Computed values

With r2SCAN+SOC, we obtain for TaNb7Pt4 [I4mm] an atomic volume of 17.2 A^3/atom.

With PBEsol, we obtain for Sc4InGeC2 [P-6m2] a density of electronic states g(E) within roughly 0.2 eV on either side of the Fermi level of 0.486 states/eV per atom, a Hill shear modulus of 63.49 GPa, a Young's modulus (Voigt–Reuss–Hill average) of 156.7 GPa, an elastic modulus C11 of 195.8 GPa, an elastic modulus C12 of 63.22 GPa and an elastic modulus C13 of 42.48 GPa.

With r²SCAN, we obtain for SrZrAg2 [P4/mmm] a density of 6.777 g/cm^3, a mean nearest-neighbour distance of 3.059 angstrom, a lattice constant a of 3.575 angstrom, a lattice parameter c of 7.564 angstrom and an Ag-site bond length averaged over the 5 nearest neighbours of 2.962 angstrom.

Calculations on InAlN2 [P3m1] (-0.8% uniaxial strain along [1-100]) with PBEsol yield an atomic volume of 12.9 A^3/atom.

With r²SCAN, we obtain for Ti5VNiPd [Pmm2] a lowest zone-centre optic mode frequency (negative when imaginary) of 144.6 1/cm.

Calculations on Ta2NbTiS8 [Pmm2] with r2SCAN+D3(BJ) yield a density of 5.360 g/cm^3, a mean nearest-neighbour distance of 2.456 angstrom, a lattice constant a of 3.319 angstrom, a cell parameter along the b axis of 12.26 angstrom, a lattice parameter c of 5.780 angstrom and a Ti-site bond length averaged over the 6 nearest neighbours of 2.451 angstrom.

With LDA, we obtain for Ca4AgZn [P4/mmm] a density of electronic states g(E) within roughly 0.2 eV on either side of the Fermi level of 0.903 states/eV per atom.

Calculations on LiAgZnIn [F-43m] (using the PdAgZnIn cell parameters) with PBEsol+SOC yield a density of electronic states g(E) within roughly 0.2 eV on either side of the Fermi level of 0.251 states/eV per atom and a mean carrier speed at the Fermi energy of 12.28 10⁵ m/s.